Calculated properties

gaseous tris(tert-butoxy)(hydroxy)silane (Si(OH)(OtBu)3), O atom (bonded to H and Si), molecule in vacuo by PBEsol ΔSCF on r²SCAN+rVV10 geometries -> core-level O 1s binding energy (from the vacuum level, calibrated to one measured line) 538.11 eV, core-level O 1s binding-energy shift (relative to O bonded to 2 H in gaseous H2O) -1.79 eV
Zr3P [P42/n, No. 86] by rev-vdW-DF2 -> highest phonon frequency, without LO-TO splitting 331 cm-1, zero-point energy 0.035 eV/atom, vibrational entropy at 298 K per mole of formula units 121.5 J/(mol K)
amorphous InGaZnO4 (cooled at 3 K/ps), In atom (bonded to 6 O at 2.04 to 2.43 Å), defect-free, quenched sample 5 by LAK on r²SCAN geometries (remark: such values missed their lab check, which had only other elements; a learned potential made the glass) -> quadrupole coupling C_Q of ¹¹⁵In -288 MHz
reaction Ru(EtCp)2* + O* → Ru(cyclo[C(CHCH3)CHCHCHCH])(EtCp)* + OH* on Ru(0001) precovered with 7.5 O per nm², surface cell area 1.59 nm² by optB88-vdW//rev-vdW-DF2 (remark: the same calculation in rev-vdW-DF2 missed its lab check on clean surfaces' barriers) -> activation barrier from the separately adsorbed reactants 1.55 eV
3C-SiC [F-43m], interstitial C, 3C polytype, charge 0, spin 1, about D2d symmetry, nucleus: Si with 4 C at 1.87 to 1.89 Å, 7.33 Å from the atom with the most spin, mean of 8 alike by DFT-HSE06 (remark: the isotropic part lacks core polarization) -> principal ²⁹Si hyperfine value (smallest in size) -3.45 MHz, principal ²⁹Si hyperfine value (middle in size) -3.46 MHz, principal ²⁹Si hyperfine value (largest in size) -3.66 MHz
gaseous CuCl2, name: copper dichloride by B2GP-PLYP-D3(BJ)//ωB97X-D3(BJ) (remark: not checked against measurements) -> adiabatic ionization energy (the cation is rearranged) 9.93 eV
the gas-phase dissociation HfCl4(PH3)⁻ → HfCl4⁻ + PH3 by ωB97M-V//ωB97X-D3(BJ) (remark: not checked against measurements) -> dissociation energy at 0 K 0.28 eV
freestanding (101)-oriented tetragonal HfO2 (P42/nmc) thin film with a thickness of 5 cation layers, indexed with a = 3.6 Å, b = 3.6 Å, c = 5.2 Å, coverage of 1 HCl per 45 Å² on each surface by r²SCAN+rVV10 (remark: not checked against measurements) -> change from the bulk in the spacing between cation layers 1 and 2 (counted from the surface, mean of both faces) -0.3 %, change from the bulk in the spacing between cation layers 2 and 3 (counted from the surface, mean of both faces) 0.1 %
amorphous ternary oxide containing indium and gallium in a mole ratio of 1 to 2, Ga atom (bonded to 4 O; to 5 O without the defect; 2.11 Å from the defect) at an O vacancy (charge +2; the missing O was bonded to 4 Ga; nearest metals Ga at 2.1 Å, Ga at 2.1 Å, Ga at 2.1 Å, Ga at 2.2 Å and Ga at 3.3 Å) by HSE06 on r²SCAN geometries (remark: such values missed their lab check; a learned potential made the glass) -> quadrupole coupling C_Q of ⁷¹Ga 18.6 MHz
reaction Ir(MeCp)(chd)* → Ir(cyclo[C(CH2)CHCHCHCH])(chd)* + H* on Ir(111), chd: 1,3-cyclohexadiene by rev-vdW-DF2 (remark: this method puts whole depositions too far uphill) -> reaction energy (each species adsorbed separately) -2.82 eV
5-atom Ag cluster on the TiN(111) surface terminated with a monolayer of F substituting for the next N layer, lowest-energy isomer identified, without surface reaction by RPBE (remark: the same calculation in r2SCAN+rVV10 missed its lab check; a larger cell may hold a lower, longer shape; the program warned about an electronic state; an idealized termination) -> binding energy per atom against isolated adatoms (positive if bound) 1.06 eV, energy to detach one atom as an isolated adatom 1.40 eV, energy per atom relative to the bulk metal 0.94 eV, binding energy per atom against free atoms (positive if bound) 1.08 eV, energy to split into adsorbed clusters of 3 and 2 atoms 1.37 eV
bond scission of adsorbed CH2C(C)NH2 that gives CHC(C)NH2* and H* on cobalt (0001) by rev-vdW-DF2 (remark: this method missed its lab check) -> activation barrier from the adsorbed reactant 0.48 eV
amorphous Al2O3 with 7.2×10¹⁴ OH/cm², MoCl5 adsorbed on a full inhibitor layer of (dimethylamino)dimethyl(octyl)silane (bound by SiMe2(nOct)(NMe2) + H* → SiC10H23* + C2H7N; 2.7 per nm²), less one molecule per cell,, 1.11 nm² supercell by optB88-vdW//r²SCAN+rVV10 (remark: not checked against measurements; energies may be too low, as the slab itself rearranged; it binds more strongly between the inhibitors; one patch of a glass that a learned potential made; the slab has a lower form) -> molecular adsorption energy (negative if bound) -0.99 eV
an isolated pair of neutral In and Ba atoms, lowest electronic state found, relative to the separate atoms by scalar-relativistic ωB97M-V (remark: not checked against measurements) -> interaction energy (0.8 Å apart) 758.2 eV, interaction energy (0.9 Å apart) 480.2 eV, interaction energy (1 Å apart) 306.2 eV, interaction energy (1.1 Å apart) 199.4 eV, interaction energy (1.2 Å apart) 133.5 eV, interaction energy (1.3 Å apart) 91.71 eV
gas-phase reaction TeH(NMe2) → Te + HNMe2 by transition-state theory on ωB97M-V//PBE0-D3(BJ) (remark: not checked against measurements; the products need a change of spin) -> log10 of the high-pressure rate constant in s⁻¹ (200 °C) -2.8, log10 of the high-pressure rate constant in s⁻¹ (300 °C) -0.1, log10 of the high-pressure rate constant in s⁻¹ (400 °C) 1.9
one Ni atom on unsupported monolayer 1H-MoS2 with a 21.8° tilt boundary of pentagon-heptagon pairs, Mo-Mo bonded by rev-vdW-DF2 on r²SCAN+rVV10 geometries (remark: not checked against measurements; assumes that the spin changes freely; leaving the opening costs more) -> barrier to pass through the sheet from where it lands 1.08 eV
wurtzite AlN with Ca on 16.7% of the cation sites and Hf on 16.7% of the cation sites, (0001) film at -2% biaxial strain, one quasi-random Al32Ca8Hf8N48 cell, single domain by r²SCAN+rVV10 (remark: not checked against measurements) -> elastic constant C11 286 GPa, elastic constant C12 142 GPa, elastic constant C13 123 GPa, elastic constant C33 265 GPa, elastic constant C44 70 GPa
GaAs(001)-β2(2×4), clean, neutral Sb atom on As's site, 2.55 nm² surface cell by rev-vdW-DF2//r²SCAN+rVV10 (remark: r2SCAN+rVV10 missed its lab check) -> segregation energy from the seventh atomic layer to the top atomic layer (negative if favourable) -0.49 eV, segregation energy from the seventh atomic layer to the third atomic layer (a fourfold site) (negative if favourable) -0.27 eV, segregation energy from the seventh atomic layer to the third atomic layer (a threefold site next to one anion) (negative if favourable) -0.51 eV, segregation energy from the seventh atomic layer to the fifth atomic layer (negative if favourable) -0.12 eV
gaseous MoCl3(NEt2), name: trichloro(diethylamido)molybdenum by ωB97X-D3(BJ) -> zero-point energy 3.924 eV
In-Ga-Zn oxide (amorphous, 2:3:1 metal atomic ratio), O atom (bonded to 2 In and 2 Ga at 2.00 to 2.24 Å), quenched structure 2, no defects by r²SCAN with semicore states (remark: such values missed their lab check; a learned potential made the glass; the sign means little, as η is near 1) -> quadrupole coupling C_Q of ¹⁷O 2.04 MHz
threefold-coordinated Ga with a dangling bond, bonded to two As and one O, near the interface of Al2O3 on the Ga-terminated GaAs(001) surface, 0.8 Å into the GaAs from interface 1, the upper cation-terminated (001) face of GaAs against Al2O3, total charge 0, reaction: Ga-H → H in one of that atom's back bonds by r²SCAN + transition-state theory with a kT/h prefactor (remark: one path at one site in one model; not checked against measurements) -> log10 of the zero-point-corrected forward rate per second (at 125 °C) -9.0, log10 of the zero-point-corrected forward rate per second (at 400 °C) 0.2, log10 of the zero-point-corrected reverse rate per second (at 125 °C) 9.9, log10 of the zero-point-corrected reverse rate per second (at 400 °C) 11.4
Sb on an interfacial Si site (coherent interface, C54 TiSi2(001) / O-terminated α-quartz SiO2(0001)), substituting for Si 1.5 Å from the interface plane, one solute atom per 0.59 nm², matched at 1:1 surface cells, rotated by 0.1°, SiO2 strained by -2.9% and -3.4%, with a the shortest axis and c the longest by DFT-r2SCAN (remark: not checked against measurements; an idealized interface, with no sites tried inside the SiO2) -> segregation energy from a substitutional site in bulk TiSi2 (negative if bound) -0.03 eV
Li-P co-doped wurtzite AlN with 16.7% Li and 16.7% P on the cation sites, unstressed, disorder represented by a single Al32Li8P8N48 quasirandom cell by DFT-r2SCAN (remark: not checked against measurements) -> lattice constant a 3.097 Å, lattice constant c 4.933 Å
molecular N2 at an interstitial site in a-In-Zn-O (In:Zn atomic ratio 1:2), molecular N2, no metal in the first coordination shell of either N, defect in the 0 state by DFT-r2SCAN (remark: a learned potential made the glass) -> N-N bond length 1.096 Å, highest harmonic wavenumber of the defect's atoms, with the host held 2358 cm-1, mean Bader charge of that N -0.05 e